Crystal & Space group & System & Theory & Remark & Result \\
\hline
In3Pd2 & P-3m1 & structure optimized with r2SCAN & hybrid DFT (HSE06) & - & ballistic conductance per area (across the (0001) plane) 0.432 ×10¹⁵ S/m²; ballistic conductance per area (across the (10-10) plane) 0.549 ×10¹⁵ S/m²; ballistic conductance per area (across the (11-20) plane) 0.534 ×10¹⁵ S/m²; ballistic conductance per area (across the (10-11) plane) 0.526 ×10¹⁵ S/m² \\
Pd5Ca & P6/mmm & structure optimized with r2SCAN & DFT-PBEsol & - & ballistic conductance per area (across the (0001) plane) 0.916 ×10¹⁵ S/m²; ballistic conductance per area (across the (10-10) plane) 0.634 ×10¹⁵ S/m²; ballistic conductance per area (across the (11-20) plane) 0.650 ×10¹⁵ S/m²; ballistic conductance per area (across the (10-11) plane) 0.882 ×10¹⁵ S/m² \\
BaIrIn2 & Cmcm & r2SCAN structure, axes a < c < b & DFT-PBEsol & - & ballistic conductance per area (across the (001) plane) 0.378 ×10¹⁵ S/m²; ballistic conductance per area (across the (100) plane) 0.427 ×10¹⁵ S/m²; ballistic conductance per area (across the (010) plane) 0.262 ×10¹⁵ S/m²; ballistic conductance per area (across the (110) plane) 0.413 ×10¹⁵ S/m²; ballistic conductance per area (across the (101) plane) 0.416 ×10¹⁵ S/m²; ballistic conductance per area (across the (011) plane) 0.365 ×10¹⁵ S/m² \\
Ga4Nb5 & P63/mcm & structure optimized with r2SCAN & hybrid DFT (HSE06) & - & ballistic conductance per area (across the (0001) plane) 0.288 ×10¹⁵ S/m²; ballistic conductance per area (across the (10-10) plane) 0.256 ×10¹⁵ S/m²; ballistic conductance per area (across the (11-20) plane) 0.256 ×10¹⁵ S/m²; ballistic conductance per area (across the (10-11) plane) 0.285 ×10¹⁵ S/m² \\
Y4Rh9Si5 & R-3m & r2SCAN structure & DFT (r2SCAN) & - & ballistic conductance per area (across the (0001) plane) 0.516 ×10¹⁵ S/m²; ballistic conductance per area (across the (10-10) plane) 0.279 ×10¹⁵ S/m²; ballistic conductance per area (across the (11-20) plane) 0.279 ×10¹⁵ S/m²; ballistic conductance per area (across the (10-11) plane) 0.284 ×10¹⁵ S/m² \\
RuTaB & Pmma & r2SCAN-relaxed structure, b < c < a & r2SCAN + spin-orbit coupling & - & ballistic conductance per area (across the (001) plane) 0.199 ×10¹⁵ S/m²; ballistic conductance per area (across the (100) plane) 0.374 ×10¹⁵ S/m²; ballistic conductance per area (across the (010) plane) 0.880 ×10¹⁵ S/m²; ballistic conductance per area (across the (110) plane) 0.852 ×10¹⁵ S/m²; ballistic conductance per area (across the (101) plane) 0.268 ×10¹⁵ S/m²; ballistic conductance per area (across the (011) plane) 0.790 ×10¹⁵ S/m² \\
TaRhP & Pnma & r2SCAN structure, axes b < a < c & DFT (r2SCAN) & - & ballistic conductance per area (across the (001) plane) 0.493 ×10¹⁵ S/m²; ballistic conductance per area (across the (100) plane) 0.471 ×10¹⁵ S/m²; ballistic conductance per area (across the (010) plane) 0.483 ×10¹⁵ S/m²; ballistic conductance per area (across the (110) plane) 0.472 ×10¹⁵ S/m²; ballistic conductance per area (across the (101) plane) 0.473 ×10¹⁵ S/m²; ballistic conductance per area (across the (011) plane) 0.489 ×10¹⁵ S/m² \\
GaAuHf & P-6m2 & structure optimized with r2SCAN & DFT-PBEsol & - & ballistic conductance per area (across the (0001) plane) 0.228 ×10¹⁵ S/m²; ballistic conductance per area (across the (10-10) plane) 0.214 ×10¹⁵ S/m²; ballistic conductance per area (across the (11-20) plane) 0.216 ×10¹⁵ S/m²; ballistic conductance per area (across the (10-11) plane) 0.226 ×10¹⁵ S/m² \\
hexagonal palladium monotelluride & - & structure optimized with r2SCAN & DFT (r2SCAN) & - & ballistic conductance per area (across the (0001) plane) 0.897 ×10¹⁵ S/m²; ballistic conductance per area (across the (10-10) plane) 0.587 ×10¹⁵ S/m²; ballistic conductance per area (across the (11-20) plane) 0.613 ×10¹⁵ S/m²; ballistic conductance per area (across the (10-11) plane) 0.665 ×10¹⁵ S/m² \\
V3B2 & P4/mbm & structure optimized with r2SCAN & LAK & - & ballistic conductance per area (across the (001) plane) 0.681 ×10¹⁵ S/m²; ballistic conductance per area (across the (100) plane) 0.481 ×10¹⁵ S/m²; ballistic conductance per area (across the (110) plane) 0.469 ×10¹⁵ S/m²; ballistic conductance per area (across the (101) plane) 0.620 ×10¹⁵ S/m²; ballistic conductance per area (across the (111) plane) 0.582 ×10¹⁵ S/m² \\
TlPt5Si & P4/mmm & structure optimized with r2SCAN & LAK & - & ballistic conductance per area (across the (001) plane) 0.430 ×10¹⁵ S/m²; ballistic conductance per area (across the (100) plane) 0.547 ×10¹⁵ S/m²; ballistic conductance per area (across the (110) plane) 0.542 ×10¹⁵ S/m²; ballistic conductance per area (across the (101) plane) 0.533 ×10¹⁵ S/m²; ballistic conductance per area (across the (111) plane) 0.544 ×10¹⁵ S/m² \\
NiZrP2 & P4/nmm & structure optimized with r2SCAN & r2SCAN + spin-orbit coupling & - & ballistic conductance per area (across the (001) plane) 0.201 ×10¹⁵ S/m²; ballistic conductance per area (across the (100) plane) 0.451 ×10¹⁵ S/m²; ballistic conductance per area (across the (110) plane) 0.421 ×10¹⁵ S/m²; ballistic conductance per area (across the (101) plane) 0.425 ×10¹⁵ S/m²; ballistic conductance per area (across the (111) plane) 0.410 ×10¹⁵ S/m² \\
Rh2Ge & Pnma & r2SCAN structure, axes b < a < c & LAK & - & ballistic conductance per area (across the (001) plane) 0.539 ×10¹⁵ S/m²; ballistic conductance per area (across the (100) plane) 0.466 ×10¹⁵ S/m²; ballistic conductance per area (across the (010) plane) 0.471 ×10¹⁵ S/m²; ballistic conductance per area (across the (110) plane) 0.476 ×10¹⁵ S/m²; ballistic conductance per area (across the (101) plane) 0.504 ×10¹⁵ S/m²; ballistic conductance per area (across the (011) plane) 0.507 ×10¹⁵ S/m² \\
Heusler AlZrPd2 & - & - & DFT-PBEsol & not checked against measurements; the lattice has imaginary phonons at 295 K in one or more functionals & ballistic conductance per area (across the (001) plane) 0.615 ×10¹⁵ S/m²; ballistic conductance per area (across the (110) plane) 0.683 ×10¹⁵ S/m²; ballistic conductance per area (across the (111) plane) 0.736 ×10¹⁵ S/m²; ballistic conductance per area (mean over all planes) 0.687 ×10¹⁵ S/m² \\
TiP-type hafnium phosphide & P63/mmc & structure optimized with r2SCAN & DFT (r2SCAN) & - & ballistic conductance per area (across the (0001) plane) 0.230 ×10¹⁵ S/m²; ballistic conductance per area (across the (10-10) plane) 0.322 ×10¹⁵ S/m²; ballistic conductance per area (across the (11-20) plane) 0.328 ×10¹⁵ S/m²; ballistic conductance per area (across the (10-11) plane) 0.317 ×10¹⁵ S/m² \\
AgSbTe2 & P4/mmm & r2SCAN structure & hybrid DFT (HSE06) & without dispersion, so weakly bound layers or chains may lie too far apart; the lattice has imaginary phonons at 295 K in one or more functionals & ballistic conductance per area (across the (001) plane) 0.203 ×10¹⁵ S/m²; ballistic conductance per area (across the (100) plane) 0.315 ×10¹⁵ S/m²; ballistic conductance per area (across the (110) plane) 0.276 ×10¹⁵ S/m²; ballistic conductance per area (across the (101) plane) 0.306 ×10¹⁵ S/m²; ballistic conductance per area (across the (111) plane) 0.289 ×10¹⁵ S/m² \\